DFT results

formula & symmetry & system & functional & remark & result & expt. \\
\hline
tetragonal Sc$_{4}$RuIr & I422 & at 4 GPa & rev-vdW-DF2 & - & DOS near E$_{F}$ (about ±0.2 eV) 1.016 states/eV per atom & - \\
monoclinic Ti$_{3}$Si$_{2}$GeN$_{8}$ & Cm & at 10 GPa & r2SCAN meta-GGA & - & electron effective mass m* 0.97 m₀ & - \\
anatase (TiO$_{2}$) & - & -1% axial strain in the [100] direction & DFT (PBEsol) & doubtful: two programs disagree under PBEsol & 589 nm reflectivity 22.01 %; 193 nm extinction coefficient 0.889 & - \\
Ba2PbTiO6 & Fm-3m & - & DFT (PBEsol) & - & cell length a 8.236 Å; density 7.441 g/cm3; average nearest-neighbor distance 2.170 Å; smallest first-neighbour distance of oxygen 1.959 Å; longest O bond length in the first coordination shell 2.158 Å & - \\
trigonal Ni$_{2}$Pt & P$\bar{3}$m1 & with the lattice vectors of Ir$_{2}$Pt & DFT (PBEsol) & - & aggregate compressional wave velocity V$_{P}$ 3.748 km/s; polycrystalline transverse sound velocity 2.147 km/s; Θ$_{D}$ (elastic) 291.9 K & - \\
monoclinic CBr$_{4}$ & C2/c & at 4 GPa & r2SCAN+rVV10 & - & electron effective mass m* 1.66 m₀ & - \\
cubic AuSn & Pm$\bar{3}$m & - & WC & - & E$_{form}$ -0.08 eV/atom & AuSn (Δ, P63/mmc): formation enthalpy -30.45 kJ/mol (273 K) \\
trigonal GaAs$_{5}$Se$_{6}$Te$_{3}$ & P3m1 & - & evGW0@r2SCAN & - & theoretical bandgap 0.42 eV & - \\
monoclinic RuSe$_{4}$ & C2/m & +1.5% biaxial strain parallel to (001) & r2SCAN+rVV10 & - & longest Se bond length in the first coordination shell 2.573 Å; relative change in the (001) interplanar spacing -1.093 % & - \\
Cr3Ni & Pm-3n & - & MS-PBEl & - & 589 nm reflectivity 70.71 %; refractive index at 589 nm 3.533; 589 nm extinction coefficient 5.263; refractive index at 193 nm 0.828; 193 nm extinction coefficient 2.428 & - \\
Cd3Ga3Si2SbO14 & P321 & - & TASK & - & electron effective mass m* 0.35 m₀ & - \\
orthorhombic Fe$_{5}$CoPd$_{4}$ & Cmmm & - & DFT (PBEsol) & - & mean atomic volume 12.7 Å³ per atom & - \\